Cs2La4Y2Ge5Se7 (P1) by DFT-PBEsol → ΔEf -1.30 eV per atom
Cd₂Rh₅SiB₂ (No. 47) by DFT-r2SCAN → ΔEf -0.45 eV per atom
Ca₅H₂Si₂O₈ (No. 14) by DFT-r2SCAN → ΔEf -2.86 eV per atom
Pd3Ga (P63/mmc) by DFT-r2SCAN → ΔEf -0.45 eV per atom
CsSc4Ir12Zn2Sn2 (P4/mmm) by DFT-r2SCAN → ΔEf -0.54 eV per atom
SnPbTa₆Zr₃C₇ (No. 156) by DFT-r2SCAN → ΔEf -0.67 eV per atom
Mo6Ni3GaN2 (P21) by DFT-r2SCAN → ΔEf -0.28 eV per atom
Cu₆Ge₅O₁₇BF (No. 1) by r²SCAN+U → ΔEf -1.50 eV per atom
Fe₃Mn₃As₂P (No. 189) by DFT-r2SCAN → ΔEf -0.34 eV per atom
ZnBiLaBaO₆ (No. 7) by DFT-r2SCAN → ΔEf -2.25 eV per atom
K-Pt-Sn compound K₃Pt₄Sn₄ (No. 217) by DFT-r2SCAN → ΔEf -0.50 eV per atom
Cu6GaGe (Pmm2) by DFT-r2SCAN → ΔEf -0.04 eV per atom
calcite CaCO₃ by DFT-r2SCAN → ΔEf -2.43 eV per atom; vs measured: formation enthalpy = -1207.8 kJ/mol (calcite, 298 K)
nickel rhenium oxide (NiRe₂O₈) (No. 198) by r²SCAN+U → ΔEf -1.76 eV per atom
silver indium vanadium oxide (AgIn₅V₆O₂₄) (No. 2) by r²SCAN+U → ΔEf -2.06 eV per atom
Cd₄Te₂SeS (No. 82) by r²SCAN+rVV10 → ΔEf -0.62 eV per atom